| crystal | case | method | remark | result |
|---|---|---|---|---|
| gaseous Sn(tBu)(NMe2)2 | name: (tert-butyl)bis(dimethylamido)tin | binary-encounter-Bethe (BEB) theory on G0W0 levels//ωB97X-D3(BJ) | this method missed its lab check | maximum total electron-impact ionization cross section 34.6 Å² |
| gaseous InCl2(NSi2H6) | name: dichloro(disilylamido)indium | binary-encounter-Bethe (BEB) theory on Hartree-Fock orbitals with an ωB97M-V threshold | this method missed its lab check | maximum total electron-impact ionization cross section 18.9 Å² |
| gaseous FeCpCl(CO)2 | name: dicarbonylchloro(cyclopentadienyl)iron | binary-encounter-Bethe (BEB) theory on G0W0 levels//ωB97X-D3(BJ) | not checked against measurements | maximum total electron-impact ionization cross section 24.3 Å²; peak position of the electron-impact ionization cross section 86 eV |
| gaseous ZnCl2(SMe2) | name: dichloro(dimethyl sulfide)zinc | binary-encounter-Bethe (BEB) theory on Hartree-Fock orbitals with an ωB97M-V threshold | this method missed its lab check | maximum total electron-impact ionization cross section 17.6 Å² |